Calculated properties

Calculations on the neutral O$_\text{i}$ defect in HfWO$_5$ (Pmma) (28-site supercell, all Δμ = 0 relative to the elemental phases) with PBEsol (remark: doubtful: it includes the strain energy of another functional's geometry) yield a formation energy E$_f$ of 0.6 eV.